First-principles data

DFT-PBEsol gives NbWRu6Si4 (space group I4/mmm) (+0.5% [001] uniaxial strain) a theoretical band-gap energy of 0.00 eV. HISS gives AgBC4N4 (space group P-43m) (-3% [001] uniaxial strain) a theoretical band-gap energy of 6.63 eV. DD-RSH-CAM gives MgZn2SeTe2 (space group Imm2) a theoretical band-gap energy of 2.91 eV. DFT-PBEsol gives AgAuSn4Bi6 (space group P1) a theoretical band-gap energy of 0.00 eV.